{"formula": "Pd7Mn3O20", "sg": "P2/m", "xc": "r2SCAN+U", "remark": "the magnetic order is undecided", "magnetic moment [μB per atom]": 0.30}
{"formula": "MoN", "sg": "P-6m2", "xc": "r2SCAN meta-GGA", "formation energy [eV per atom]": -0.48, "experimental value": "MoN (phase not stated): formation enthalpy = -0.363 eV/atom"}
{"formula": "CrCoCu2O4", "sg": "P-3m1", "xc": "r2SCAN+U", "formation energy [eV per atom]": -1.39}
{"formula": "Cd3Cu2P10", "sg": "R3m", "xc": "r2SCAN meta-GGA", "formation energy [eV per atom]": -0.19}
{"formula": "BiMnAsO6", "sg": "P312", "xc": "r2SCAN+U", "magnetic moment [μB per atom]": 0.00}
{"formula": "TaNbTe", "sg": "P4/nmm", "xc": "r2SCAN+rVV10", "formation energy [eV per atom]": -0.27}
{"formula": "Tc2MnCaO6", "sg": "Pc", "xc": "r2SCAN+U", "formation energy [eV per atom]": -2.16}
{"formula": "NaKS", "sg": "Pnma", "xc": "HSEsol", "calculated band gap [eV]": 3.61}